DFT results

We ran learned potential, on a structure that it relaxed and DFT didn't on the (11-20) surface of SrCuIO6 (P312) and found that its MLIP adsorption energy E_ads of H at the MLIP-relaxed geometry is -2.78 eV.